Within DFT-PBE, Li2PdAl in F-43m is found to have a lowest zone-center optical phonon frequency (negative if imaginary) of 194.2 1/cm.
A two-dimensional structure of ZrSnSe₃Te (+3% biaxial strain in its plane) was studied in DFT-PBEsol, where its lowest zone-center optical phonon frequency (negative if imaginary) equals 41.41 1/cm.